[PBEsol] trigonal Na6OTe2 (space group P-3m1, #164): C13 = 16.50 GPa, C33 = 41.82 GPa, C44 = 17.68 GPa, Voigt-Reuss-Hill Poisson ratio ν_VRH = 0.243, longitudinal wave speed cL in a polycrystal = 3.818 km s⁻¹, vt (polycrystal) = 2.224 km s⁻¹
[PBEsol] Pb2CdS2Se (space group I4/mmm): density of electronic states g(E) within roughly 0.4 eV on either side of the Fermi level = 0.137 states/eV per atom
[r2SCAN] triclinic Bi2MnTe4 (space group P-1, #2) (remark: not the ground state): unit-cell parameter a = 4.354 angstrom, lattice constant b = 7.488 angstrom, c-axis lattice parameter = 15.12 angstrom
[N12] trirutile-type Li2GeF6(001) surface, film thickness 8.8 Å: VBM depth below vacuum = 8.59 eV
[PBEsol] tetragonal Co3Ti2Y (space group P4/mmm, #123): volume = 14.2 Å3/atom
[PBEsol] monoclinic NiRh2YB (space group P2/m, #10), gallium incorporated on the boron sublattice (Ga_B), 1 out of 6: substitutional energy = 2.16 eV
[PBEsol] tetragonal Cu2Ni3Co2 (space group I4mm, #107): magnetic moment = 0.71 μ_B/atom
[HSE06] cubic Ca2Sb2O7 (space group Fd-3m, #227), bismuth incorporated on the antimony sublattice (Bi_Sb), 1 out of 8 (remark: doubtful): theoretical largest gap near EF = 0.882 eV; vs expt.: undoped Ca2Sb2O7 (weberite, Imma): band gap 3.9 eV